Simulation summary

[r2SCAN] Zr3Si (P42/n), no spin: V/N = 20.7 A^3/atom
[r2SCAN] trigonal Mg₃TaO₅ (magnesium tantalum oxide) (P3, #143): V/N = 10.3 A^3/atom
[Boltzmann equation in r2SCAN] orthorhombic Fe₂B₃ (iron boride) (Cmcm, #63), temperature: 300 (remark: without scattering by electrons or spins; metallic, and in good metals electrons carry most of the heat; the lattice part leaves out scattering by electrons, so may be too high): r2SCAN BTE lattice thermal conductivity at 300 K, averaged over x, y and z = 13.38 W/m-K, κ_lat along the lowest-conductivity axis (T = 300 K, BTE, r²SCAN) = 9.22 W/m-K, max-to-min anisotropy ratio of the phonon thermal conductivity at 300 K from r²SCAN BTE calculations = 1.99
[HSE06+D3] triclinic C₂₈H₂O₁₀N₂₈S₄ (P1̄, #2): calculated electronic band gap = 3.38 eV
[r2SCAN+rVV10] trigonal CoMoSe₄ (cobalt molybdenum selenide) (P3̄m1, #164): net magnetic moment μ = 0.00 μB per atom
[r2SCAN] orthorhombic Zn₂OsMn₄MoC (Pmmm, #47): V/N = 13.1 A^3/atom
[r2SCAN] cubic AlPO₄ (210) (Fd3̄m, #227): ionization potential = 8.36 eV
[r2SCAN] orthorhombic Ca₄Ga₅As (calcium gallium arsenide) (Amm2, #38): ΔE_f = -0.68 eV atom⁻¹
[r2SCAN] orthorhombic BaFeTe₃ (barium iron telluride) (Amm2, #38): ΔE_f = -0.59 eV atom⁻¹
[r2SCAN] TiCrSn4 (F222), (100) surface: surface formation energy = 0.93 J m-2
[rev-vdW-DF2] monoclinic TaNb₂Te₅ (tantalum niobium telluride) (C2/m, #12): ΔE_f = -0.40 eV atom⁻¹
[r2SCAN] CuGa3O6 (P2/c): V/N = 9.6 A^3/atom
[r2SCAN] monoclinic Y₂CoTi₂N₅ (yttrium cobalt titanium nitride) (C2/c, #15): maximum magnetic moment on an individual atom = 2.00 μB, volume magnetization μ_0M = 0.00 T, unsigned degree of spin polarisation at E_F = 0.00 %, energy of the lowest non-ferromagnetic order relative to the ferromagnetic state = -10 meV per magnetic atom
[the RPA on formation and cohesion (on r2SCAN's orbitals)] Ti3W5Ir2 (P4/mmm): RPA atomization energy per atom = 7.42 eV atom⁻¹
[r2SCAN] orthorhombic Cs₂CuNbS₄ (cesium copper niobium sulfide) (Imm2, #44): shear modulus G = 6 GPa, Young's modulus E = 15 GPa
[r2SCAN+U] monoclinic Mg₂VO₃ (magnesium vanadium oxide) (Cm, #8): shear modulus G = 125 GPa, Young's modulus E = 301 GPa
[a fit to the RPA's screening (on r2SCAN's bands)] MgGa2SiP4 (I-42m): inverse range of the dielectric screening = 1.22 Å⁻¹
[r2SCAN] orthorhombic Mg₄SnB₂ (magnesium tin boride) (Amm2, #38): calculated electronic band gap = 0.00 eV
[r2SCAN] ScGeBO5 (P212121): V/N = 9.2 A^3/atom
[r2SCAN] Mn2Ni3Ga (P-3m1): maximum magnetic moment on an individual atom = 3.70 μB, volume magnetization μ_0M = 1.54 T, unsigned degree of spin polarisation at E_F = 60 %, energy of the lowest non-ferromagnetic order relative to the ferromagnetic state = 31 meV per magnetic atom
[r2SCAN+rVV10] rhombohedral LiInSe₂ (lithium indium selenide) (R3̄m, #166): calculated electronic band gap = 1.25 eV; vs experiment: LiInSe2 (orthorhombic, Pna21): band gap = 2.86 eV (direct)
[r2SCAN] rhombohedral InMo₂N₃ (indium molybdenum nitride) (R3̄m, #166): V/N = 11.7 A^3/atom
[r2SCAN+U] orthorhombic FeF₃ (iron fluoride) (Pmmn, #59): shear modulus G = 30 GPa, Young's modulus E = 75 GPa
[r2SCAN] monoclinic Cs₂Se₂O₇ (P2₁, #4): ΔE_f = -1.21 eV atom⁻¹
[r2SCAN+rVV10] orthorhombic Ti₂Ni₄P₃ (titanium nickel phosphide) (Pnma, #62): ΔE_f = -0.93 eV atom⁻¹
[r2SCAN] Sc2In3Ti6S16 (R3m), (10-14) surface: surface formation energy = 0.39 J m-2
[r2SCAN] Mo4C (P-3m1): V/N = 13.9 A^3/atom
[r2SCAN+rVV10] tetragonal MgRu₃Sb₃ (magnesium ruthenium antimonide) (P4̄, #81): V/N = 19.1 A^3/atom
[r2SCAN] tetragonal Cu₂Au₆Al intermetallic (P4₂/mnm, #136): D_calc = 15.58 g/cm^3, energy above the convex hull of competing phases = -6 meV per atom, cohesive energy (E_coh) = 3.67 eV atom⁻¹, electronic density of states at the Fermi level N(E_F) = 0.29 per eV per atom
[r2SCAN+rVV10] CsRb2AuPb3Sn (Pmn21): V/N = 40.2 A^3/atom
[r2SCAN] Zr2VAl3 (R-3m): D_calc = 4.86 g/cm^3, energy above the convex hull of competing phases = -43 meV per atom, cohesive energy (E_coh) = 5.00 eV atom⁻¹, electronic density of states at the Fermi level N(E_F) = 0.22 per eV per atom
[r2SCAN] orthorhombic RbAgFeF₆ (rubidium silver iron fluoride) (Imma, #74): maximum magnetic moment on an individual atom = 3.89 μB, volume magnetization μ_0M = 0.00 T, energy of the lowest non-ferromagnetic order relative to the ferromagnetic state = -139 meV per magnetic atom